Calculated properties

Within PBEsol, KMgBN2 (No. 119) (remark: doubtful) is found to have a hole effective mass mh* harmonically averaged over directions of 3.086 m₀.
Within rev-vdW-DF2, CsNa2BN2 (No. 139) is found to have a hole effective mass mh* harmonically averaged over directions of 2.779 m₀, a VRH shear modulus G of 22.22 GPa, an isotropic Young's modulus in the Voigt–Reuss–Hill (VRH) scheme of 56.95 GPa, a C11 of 73.87 GPa and a C12 of 31.23 GPa.